Relaxed structures from a DFT study of C on N's site next to N on O's site in Si2N2O (Cmc21)

They can include metastable forms and reference structures, such as a clean host or a free molecule. Learned potentials proposed many of the starting structures, and made any amorphous part.

A periodic cell (CN64O31Si64, charge -1, net moment 1 μB), relaxed in DD-r2SCAN (31.1% exact exchange):
160
Lattice="-4.4162 -8.2106 -9.6588 4.4162 8.2106 -9.6588 13.2486 2.7369 0" pbc="T T T"
N 1.936 -0.67 -17.658
N 6.361 2.062 -17.653
N 11.318 2.043 -17.634
O 8.832 1.13 -17.138
O 13.244 3.876 -17.132
Si 1.561 0.827 -16.909
Si 7.269 0.819 -16.9
Si 10.394 0.811 -16.895
Si 11.679 3.556 -16.904
N 2.47 -2.044 -15.245
N 1.93 0.683 -15.241
N 6.893 0.672 -15.238
N 10.758 0.667 -15.231
N 2.485 3.412 -15.238
N 6.354 3.413 -15.235
N 11.301 3.414 -15.239
O -0.015 -1.134 -14.755
O 8.827 -1.132 -14.719
O 4.418 1.597 -14.72
O 8.826 4.344 -14.727
Si 1.543 -0.816 -14.497
Si 7.26 -0.836 -14.481
Si 10.393 -0.84 -14.479
Si 2.853 1.911 -14.488
Si 5.984 1.911 -14.484
Si 11.673 1.91 -14.495
Si 7.261 4.661 -14.484
Si 10.39 4.656 -14.492
N 2.535 -3.407 -12.829
C 6.199 -3.441 -12.792
N 1.881 -0.685 -12.827
N 6.882 -0.666 -12.819
N 10.784 -0.689 -12.824
N 2.482 2.047 -12.823
N 6.36 2.065 -12.821
N 11.319 2.055 -12.827
N 6.895 4.8 -12.82
N 10.765 4.795 -12.83
N 15.165 7.509 -12.817
O 0.036 -4.268 -12.295
O 8.843 1.131 -12.32
O 4.412 3.864 -12.313
O 13.24 3.895 -12.302
O 8.838 6.601 -12.31
O 4.363 -1.434 -12.228
Si -1.523 -4.657 -12.075
Si 1.589 -4.634 -12.074
Si 2.831 -1.889 -12.065
Si 1.551 0.822 -12.072
Si 7.279 0.827 -12.071
Si 10.405 0.809 -12.079
Si 2.849 3.55 -12.072
Si 5.979 3.565 -12.072
Si 11.679 3.559 -12.079
Si 7.266 6.314 -12.075
Si 10.396 6.296 -12.078
Si 5.915 -1.848 -12.024
N -1.913 -4.792 -10.409
N 1.959 -4.801 -10.412
N 6.892 -4.819 -10.374
N 2.446 -2.071 -10.408
N 6.325 -2.019 -10.363
N 1.938 0.671 -10.412
N 6.915 0.69 -10.403
N 10.77 0.671 -10.416
N 2.482 3.403 -10.407
N 6.345 3.42 -10.407
N 11.299 3.41 -10.42
N 10.77 6.148 -10.416
N 6.899 6.155 -10.41
N 11.313 8.886 -10.414
N 15.183 8.874 -10.399
O 0.01 -6.603 -9.885
O 4.42 -3.85 -9.898
O -0.008 -1.125 -9.906
O 8.839 -1.133 -9.878
O 4.423 1.592 -9.889
O 8.826 4.337 -9.896
O 4.418 7.049 -9.872
O 13.248 7.06 -9.899
Si -1.563 -6.305 -9.668
Si 1.571 -6.295 -9.658
Si 2.859 -3.557 -9.654
Si 5.994 -3.559 -9.664
Si 1.554 -0.825 -9.653
Si 10.406 -0.832 -9.661
Si 2.857 1.905 -9.656
Si 5.986 1.917 -9.654
Si 11.676 1.911 -9.668
Si 10.391 4.649 -9.666
Si 7.262 4.66 -9.66
Si 5.979 7.403 -9.672
Si 11.687 7.386 -9.667
Si 14.812 7.378 -9.655
Si 7.278 -0.813 -9.64
Si 16.103 10.116 -9.646
N -1.933 -6.149 -7.997
N 2.487 -3.414 -7.99
N 6.347 -3.414 -7.988
N 1.931 -0.681 -7.994
N 6.906 -0.667 -7.976
N 10.777 -0.677 -7.995
N 2.482 2.051 -7.996
N 6.36 2.066 -7.99
N 11.315 2.053 -8.009
N 6.888 4.802 -7.996
N 10.775 4.795 -8.01
N 11.31 7.538 -8.008
N 15.175 7.52 -7.989
O 0.006 -4.339 -7.479
O 4.415 -1.591 -7.475
O 8.844 1.143 -7.481
O 4.41 3.87 -7.495
O 13.252 3.871 -7.489
O 8.832 6.608 -7.497
Si 11.688 3.55 -7.255
Si 7.266 6.306 -7.251
Si 10.398 6.297 -7.263
Si -1.559 -4.653 -7.244
Si 1.569 -4.651 -7.24
Si 2.851 -1.911 -7.234
Si 5.979 -1.91 -7.245
Si 1.565 0.819 -7.234
Si 7.283 0.833 -7.235
Si 10.408 0.822 -7.237
Si 2.849 3.55 -7.24
Si 5.972 3.565 -7.245
N 2.471 -2.055 -5.576
N 6.35 -2.053 -5.579
N 1.954 0.677 -5.583
N 6.919 0.692 -5.571
N 10.78 0.673 -5.577
N 2.485 3.407 -5.578
N 6.326 3.43 -5.577
N 11.289 3.392 -5.614
N 10.774 6.151 -5.61
O 8.799 4.336 -5.206
O 0.002 -1.136 -5.089
O 8.836 -1.142 -5.074
O 4.434 1.589 -5.121
Si 10.36 4.636 -4.893
Si 7.265 4.663 -4.851
Si 1.556 -0.806 -4.808
Si 7.275 -0.819 -4.831
Si 10.4 -0.823 -4.827
Si 2.877 1.905 -4.819
Si 5.981 1.921 -4.834
Si 11.693 1.923 -4.808
N 1.96 -0.666 -3.165
N 6.895 -0.676 -3.169
N 2.607 2.044 -3.15
N 11.317 2.017 -3.152
N 6.35 2.068 -3.169
N 13.24 4.015 -2.773
O 8.829 1.126 -2.646
Si 7.267 0.826 -2.418
Si 10.398 0.812 -2.409
Si 1.516 0.874 -2.44
Si 11.744 3.547 -2.399
N 1.951 0.676 -0.756

A periodic cell (CN64O31Si64, charge +1, net moment 1 μB), relaxed in r2SCAN:
160
Lattice="-4.4423 -8.2515 -9.7119 4.4423 8.2515 -9.7119 13.327 2.7505 0" pbc="T T T"
N 11.374 2.077 -17.762
N 1.953 -0.7 -17.729
N 6.368 2.061 -17.735
O 13.333 3.896 -17.254
O 8.895 1.147 -17.247
Si 1.573 0.817 -16.985
Si 7.323 0.835 -17.002
Si 10.468 0.825 -17.001
Si 11.76 3.581 -17.003
N 2.63 -2.071 -15.251
N 1.943 0.661 -15.312
N 6.94 0.69 -15.325
N 10.833 0.684 -15.328
N 2.491 3.407 -15.329
N 6.366 3.441 -15.304
N 11.407 3.434 -15.324
O 0.022 -1.203 -14.867
O 8.886 -1.14 -14.771
O 4.441 1.577 -14.81
O 8.884 4.307 -14.831
Si 7.321 -0.796 -14.564
Si 10.465 -0.82 -14.566
Si 2.87 1.905 -14.561
Si 6.005 1.928 -14.56
Si 11.781 1.915 -14.582
Si 7.324 4.669 -14.557
Si 10.448 4.663 -14.577
Si 1.578 -0.844 -14.549
C 5.837 -3.499 -12.976
N 1.819 -0.67 -12.86
N 6.874 -0.712 -12.899
N 10.834 -0.681 -12.898
N 2.504 2.053 -12.887
N 6.384 2.064 -12.886
N 11.399 2.067 -12.906
N 6.95 4.826 -12.882
N 10.788 4.823 -12.899
N 15.266 7.539 -12.906
N 2.423 -3.378 -12.786
O -0.028 -4.386 -12.393
O 8.872 1.116 -12.424
O 4.45 3.907 -12.399
O 13.296 3.986 -12.367
O 8.857 6.697 -12.382
O 4.287 -1.358 -12.274
Si 10.452 0.825 -12.16
Si 11.736 3.592 -12.155
Si -1.599 -4.685 -12.137
Si 1.532 -4.673 -12.088
Si 2.753 -1.855 -12.053
Si 5.817 -1.824 -12.09
Si 7.303 0.816 -12.137
Si 1.528 0.859 -12.118
Si 2.885 3.563 -12.143
Si 6.02 3.582 -12.132
Si 10.428 6.341 -12.148
Si 7.287 6.351 -12.132
N -1.952 -4.83 -10.465
N 6.877 -4.831 -10.498
N 6.339 -2.056 -10.469
N 6.952 0.686 -10.46
N 10.798 0.667 -10.482
N 2.53 3.427 -10.466
N 6.38 3.444 -10.451
N 11.358 3.419 -10.487
N 6.927 6.197 -10.456
N 10.829 6.188 -10.477
N 11.395 8.945 -10.465
N 15.27 8.92 -10.483
N 1.889 -4.818 -10.42
N 2.443 -2.061 -10.395
N 1.928 0.695 -10.444
O -0.023 -6.703 -9.965
O 4.402 -3.896 -9.963
O 8.866 -1.19 -9.977
O -0.018 -1.142 -9.972
O 4.464 1.578 -9.956
O 8.879 4.361 -9.977
O 4.421 7.102 -9.953
O 13.35 7.083 -9.971
Si 11.734 1.904 -9.751
Si -1.594 -6.346 -9.719
Si 1.544 -6.347 -9.695
Si 2.831 -3.579 -9.679
Si 5.973 -3.574 -9.716
Si 1.539 -0.805 -9.668
Si 7.306 -0.831 -9.711
Si 10.435 -0.846 -9.723
Si 2.897 1.92 -9.706
Si 6.027 1.933 -9.692
Si 7.313 4.689 -9.708
Si 10.451 4.67 -9.742
Si 5.993 7.426 -9.697
Si 11.781 7.428 -9.741
Si 14.923 7.409 -9.712
Si 16.175 10.167 -9.72
N 6.387 -3.431 -8.053
N 10.809 -0.704 -8.051
N 11.402 2.039 -8.072
N 10.848 4.797 -8.065
N 11.417 7.584 -8.073
N -1.941 -6.202 -8.04
N 2.498 -3.438 -8.003
N 1.94 -0.679 -8.006
N 6.95 -0.678 -8.035
N 2.575 2.08 -8.022
N 6.409 2.087 -8.014
N 6.999 4.833 -8.019
N 15.321 7.571 -8.044
O 4.448 -1.59 -7.556
O 13.387 3.936 -7.608
O -0.011 -4.344 -7.531
O 8.896 1.166 -7.527
O 8.932 6.665 -7.517
Si 11.835 3.547 -7.388
O 4.521 3.933 -7.379
Si 10.511 6.337 -7.359
Si -1.579 -4.691 -7.292
Si 1.557 -4.675 -7.266
Si 2.885 -1.923 -7.271
Si 6.015 -1.921 -7.289
Si 1.625 0.849 -7.279
Si 7.325 0.828 -7.275
Si 10.462 0.808 -7.305
Si 2.931 3.594 -7.26
Si 7.361 6.336 -7.256
Si 6.109 3.601 -7.227
N 11.524 3.364 -5.7
N 10.947 6.186 -5.705
N 2.551 -2.057 -5.588
N 6.371 -2.071 -5.614
N 1.972 0.689 -5.601
N 6.947 0.682 -5.601
N 10.837 0.65 -5.633
N 2.487 3.436 -5.608
N 6.638 3.45 -5.564
O 0.043 -1.22 -5.128
O 8.873 -1.167 -5.108
O 4.488 1.727 -5.082
Si 10.751 4.669 -5.031
Si 10.447 -0.859 -4.868
Si 1.598 -0.83 -4.855
Si 7.303 -0.835 -4.853
Si 11.806 1.844 -4.891
Si 2.887 1.943 -4.842
Si 6.081 1.955 -4.83
Si 7.429 4.714 -4.666
N 9.227 4.439 -4.285
N 1.876 -0.67 -3.165
N 6.929 -0.675 -3.182
N 11.387 2.016 -3.226
N 2.444 2.064 -3.182
N 6.413 2.097 -3.154
O 8.888 1.146 -2.694
O 13.195 3.977 -2.731
Si 11.648 3.518 -2.462
Si 7.316 0.832 -2.423
Si 10.446 0.784 -2.442
Si 1.47 0.85 -2.435
N 1.864 0.697 -0.757

A periodic cell (CN64O31Si64), relaxed in r2SCAN:
160
Lattice="-4.4423 -8.2515 -9.7119 4.4423 8.2515 -9.7119 13.327 2.7505 0" pbc="T T T"
N 1.954 -0.701 -17.725
N 6.371 2.067 -17.741
N 11.386 2.064 -17.747
O 8.897 1.15 -17.248
O 13.334 3.897 -17.245
Si 1.575 0.812 -16.981
Si 7.322 0.838 -17.005
Si 10.468 0.821 -16.995
Si 11.759 3.578 -17.004
N 2.627 -2.087 -15.255
N 1.949 0.656 -15.31
N 6.948 0.699 -15.329
N 10.835 0.682 -15.322
N 2.489 3.41 -15.328
N 6.369 3.446 -15.31
N 11.404 3.432 -15.324
O 0.026 -1.197 -14.86
O 8.888 -1.137 -14.787
O 4.445 1.587 -14.813
O 8.883 4.318 -14.827
Si 1.594 -0.865 -14.554
Si 7.318 -0.802 -14.572
Si 10.463 -0.823 -14.564
Si 2.871 1.904 -14.563
Si 6.012 1.931 -14.564
Si 11.787 1.914 -14.581
Si 7.32 4.675 -14.559
Si 10.452 4.664 -14.578
C 5.975 -3.505 -12.944
N 1.841 -0.675 -12.864
N 6.896 -0.684 -12.905
N 10.828 -0.681 -12.893
N 2.511 2.051 -12.887
N 6.389 2.076 -12.89
N 11.406 2.067 -12.904
N 6.946 4.831 -12.885
N 10.795 4.822 -12.901
N 15.26 7.531 -12.903
N 2.421 -3.377 -12.799
O -0.032 -4.395 -12.388
O 8.881 1.144 -12.412
O 4.447 3.909 -12.392
O 13.305 3.978 -12.371
O 8.859 6.691 -12.39
O 4.319 -1.384 -12.292
Si 10.456 0.829 -12.155
Si 11.744 3.591 -12.154
Si 10.43 6.341 -12.152
Si -1.604 -4.689 -12.135
Si 1.54 -4.666 -12.101
Si 2.784 -1.869 -12.071
Si 5.861 -1.854 -12.142
Si 1.539 0.849 -12.125
Si 7.308 0.826 -12.142
Si 2.88 3.563 -12.142
Si 6.018 3.587 -12.133
Si 7.286 6.355 -12.134
N 6.894 -4.852 -10.464
N -1.958 -4.83 -10.462
N 6.35 -2.059 -10.484
N 6.952 0.692 -10.464
N 10.809 0.672 -10.479
N 2.522 3.424 -10.465
N 6.382 3.447 -10.455
N 11.365 3.423 -10.487
N 6.937 6.198 -10.457
N 10.827 6.19 -10.482
N 11.386 8.945 -10.47
N 15.274 8.912 -10.475
N 1.892 -4.814 -10.428
N 2.46 -2.059 -10.405
N 1.932 0.693 -10.448
O -0.025 -6.695 -9.961
O 4.411 -3.9 -9.953
O 8.868 -1.174 -9.973
O -0.012 -1.144 -9.969
O 4.463 1.585 -9.96
O 8.883 4.357 -9.977
O 13.343 7.083 -9.969
O 4.431 7.073 -9.937
Si -1.598 -6.347 -9.717
Si 1.544 -6.34 -9.701
Si 2.841 -3.577 -9.688
Si 5.988 -3.579 -9.727
Si 1.549 -0.809 -9.677
Si 7.299 -0.832 -9.723
Si 10.437 -0.839 -9.719
Si 2.895 1.919 -9.707
Si 6.027 1.935 -9.697
Si 11.741 1.911 -9.742
Si 7.317 4.689 -9.707
Si 10.455 4.674 -9.738
Si 5.997 7.421 -9.691
Si 11.773 7.431 -9.741
Si 14.916 7.408 -9.71
Si 16.186 10.158 -9.709
N 6.388 -3.433 -8.053
N 11.399 2.051 -8.067
N 10.852 4.808 -8.068
N 11.408 7.59 -8.076
N -1.944 -6.2 -8.036
N 2.496 -3.434 -8.01
N 1.944 -0.679 -8.012
N 6.945 -0.678 -8.042
N 10.813 -0.697 -8.047
N 2.57 2.075 -8.023
N 6.402 2.087 -8.02
N 6.991 4.829 -8.023
N 15.306 7.563 -8.038
O 13.384 3.932 -7.623
O -0.012 -4.345 -7.531
O 4.448 -1.593 -7.547
O 8.893 1.163 -7.532
O 8.922 6.661 -7.547
Si 11.827 3.561 -7.365
O 4.508 3.931 -7.408
Si 10.5 6.343 -7.35
Si -1.581 -4.688 -7.29
Si 1.559 -4.671 -7.272
Si 2.882 -1.922 -7.272
Si 6.018 -1.924 -7.294
Si 1.615 0.846 -7.283
Si 7.321 0.829 -7.28
Si 10.462 0.819 -7.299
Si 2.923 3.589 -7.261
Si 6.095 3.601 -7.226
Si 7.358 6.328 -7.246
N 11.525 3.404 -5.69
N 10.921 6.205 -5.705
N 2.539 -2.054 -5.591
N 6.377 -2.073 -5.617
N 1.961 0.689 -5.604
N 6.94 0.68 -5.607
N 10.837 0.663 -5.629
N 2.491 3.434 -5.603
N 6.593 3.449 -5.572
O 0.026 -1.208 -5.13
O 8.875 -1.16 -5.111
O 4.476 1.7 -5.073
Si 10.663 4.687 -5.002
Si 1.58 -0.828 -4.855
Si 7.304 -0.831 -4.858
Si 10.45 -0.847 -4.866
Si 11.787 1.885 -4.883
Si 2.879 1.936 -4.837
Si 6.072 1.958 -4.837
Si 7.49 4.671 -4.669
N 9.164 4.279 -4.376
N 1.876 -0.67 -3.166
N 6.927 -0.675 -3.187
N 11.392 2.002 -3.212
N 2.43 2.062 -3.178
N 6.408 2.094 -3.16
O 8.889 1.126 -2.676
O 13.187 3.951 -2.698
Si 1.45 0.846 -2.428
Si 7.315 0.834 -2.428
Si 10.454 0.785 -2.439
Si 11.606 3.524 -2.447
N 1.866 0.691 -0.751

A periodic cell (CN64O31Si64, charge -1, net moment 1 μB), relaxed in r2SCAN:
160
Lattice="-4.4423 -8.2515 -9.7119 4.4423 8.2515 -9.7119 13.327 2.7505 0" pbc="T T T"
N 1.94 -0.676 -17.752
N 6.39 2.07 -17.747
N 11.393 2.051 -17.728
O 8.884 1.154 -17.241
O 13.323 3.913 -17.236
Si 1.569 0.832 -17
Si 7.314 0.826 -16.992
Si 10.454 0.818 -16.987
Si 11.751 3.575 -16.996
N 2.494 -2.052 -15.325
N 1.934 0.687 -15.321
N 6.942 0.678 -15.319
N 10.814 0.673 -15.312
N 2.507 3.43 -15.318
N 6.383 3.433 -15.316
N 11.377 3.433 -15.319
O -0.014 -1.158 -14.843
O 8.879 -1.155 -14.808
O 4.445 1.588 -14.811
O 8.878 4.348 -14.816
Si 1.552 -0.823 -14.574
Si 7.304 -0.842 -14.56
Si 10.452 -0.845 -14.558
Si 2.872 1.919 -14.566
Si 6.017 1.919 -14.563
Si 11.745 1.918 -14.573
Si 7.306 4.682 -14.562
Si 10.45 4.677 -14.57
C 6.244 -3.457 -12.861
N 2.556 -3.426 -12.896
N 1.887 -0.691 -12.894
N 6.929 -0.669 -12.887
N 10.839 -0.693 -12.891
N 2.506 2.054 -12.89
N 6.389 2.074 -12.889
N 11.394 2.063 -12.895
N 6.943 4.823 -12.888
N 10.822 4.817 -12.897
N 15.246 7.543 -12.884
O 0.034 -4.274 -12.372
O 8.895 1.157 -12.396
O 4.438 3.902 -12.39
O 13.319 3.931 -12.379
O 8.891 6.652 -12.387
O 4.392 -1.43 -12.308
Si -1.532 -4.677 -12.14
Si 1.595 -4.655 -12.139
Si 2.853 -1.898 -12.13
Si 5.953 -1.863 -12.094
Si 1.56 0.827 -12.138
Si 7.323 0.833 -12.136
Si 10.464 0.816 -12.144
Si 2.867 3.569 -12.137
Si 6.012 3.585 -12.137
Si 11.751 3.578 -12.144
Si 7.312 6.347 -12.141
Si 10.457 6.329 -12.143
N -1.918 -4.814 -10.464
N 1.961 -4.822 -10.465
N 2.471 -2.078 -10.463
N 1.942 0.676 -10.466
N 6.964 0.696 -10.457
N 10.825 0.676 -10.47
N 2.504 3.422 -10.461
N 6.375 3.439 -10.461
N 11.375 3.429 -10.474
N 6.948 6.189 -10.464
N 10.827 6.181 -10.47
N 11.386 8.932 -10.468
N 15.265 8.92 -10.454
N 6.94 -4.841 -10.427
N 6.354 -2.028 -10.417
O 4.445 -3.889 -9.959
O -0.007 -1.149 -9.97
O 4.449 1.584 -9.952
O 8.879 4.341 -9.96
O 13.327 7.078 -9.962
O 0.01 -6.654 -9.949
O 8.89 -1.156 -9.943
O 4.444 7.067 -9.935
Si -1.571 -6.338 -9.719
Si 1.578 -6.328 -9.71
Si 2.877 -3.576 -9.706
Si 6.027 -3.578 -9.716
Si 1.562 -0.831 -9.706
Si 7.321 -0.819 -9.693
Si 10.464 -0.837 -9.713
Si 2.876 1.913 -9.708
Si 6.02 1.926 -9.706
Si 11.748 1.919 -9.72
Si 7.308 4.682 -9.712
Si 10.451 4.67 -9.718
Si 6.012 7.438 -9.723
Si 11.758 7.422 -9.719
Si 14.898 7.414 -9.707
Si 16.2 10.165 -9.698
N 11.39 2.061 -8.05
N 10.831 4.817 -8.051
N -1.937 -6.182 -8.037
N 2.508 -3.432 -8.03
N 6.378 -3.433 -8.029
N 1.935 -0.686 -8.035
N 6.955 -0.672 -8.017
N 10.832 -0.683 -8.036
N 2.504 2.06 -8.037
N 6.39 2.074 -8.031
N 6.937 4.824 -8.037
N 11.385 7.574 -8.049
N 15.257 7.556 -8.03
O 0.005 -4.343 -7.529
O 4.441 -1.581 -7.525
O 8.896 1.166 -7.531
O 4.436 3.908 -7.544
O 13.33 3.908 -7.539
O 8.884 6.659 -7.549
Si -1.567 -4.674 -7.283
Si 1.576 -4.672 -7.279
Si 2.87 -1.918 -7.273
Si 6.013 -1.918 -7.284
Si 1.573 0.826 -7.274
Si 7.327 0.839 -7.274
Si 10.467 0.828 -7.276
Si 2.868 3.57 -7.279
Si 6.006 3.585 -7.283
Si 11.759 3.57 -7.293
Si 7.311 6.339 -7.29
Si 10.458 6.33 -7.301
N 2.493 -2.063 -5.604
N 6.38 -2.061 -5.606
N 1.958 0.683 -5.61
N 6.967 0.697 -5.599
N 10.836 0.678 -5.605
N 2.507 3.427 -5.605
N 6.358 3.449 -5.604
N 11.364 3.411 -5.641
N 10.83 6.185 -5.639
O 4.46 1.581 -5.155
O 8.855 4.341 -5.237
O 0.002 -1.159 -5.122
O 8.887 -1.165 -5.111
Si 7.319 -0.824 -4.857
Si 10.459 -0.829 -4.853
Si 6.014 1.93 -4.859
Si 7.314 4.684 -4.875
Si 10.425 4.66 -4.911
Si 1.563 -0.812 -4.834
Si 2.895 1.914 -4.846
Si 11.763 1.931 -4.834
N 1.966 -0.67 -3.18
N 6.943 -0.681 -3.184
N 11.388 2.024 -3.167
N 2.623 2.055 -3.166
N 6.379 2.077 -3.182
N 13.315 4.028 -2.793
O 8.88 1.149 -2.669
Si 1.526 0.88 -2.452
Si 7.31 0.831 -2.43
Si 10.455 0.817 -2.421
Si 11.806 3.567 -2.413
N 1.955 0.681 -0.758
